Calculated properties

Q: What does HISS give for H_i in a-InGaZnO4 (quench rate 3 K/ps) (168-atom sample no. 1) (remark: a learned potential made the glass; not checked against measurements)?
A: The depth of the (+1/-1) level below the conduction band edge with each charge state at its most stable site and only the hydride counted at -1 is -0.60 eV and the CTL (+1/-1) depth from the CBM, most stable site at each charge is -0.36 eV.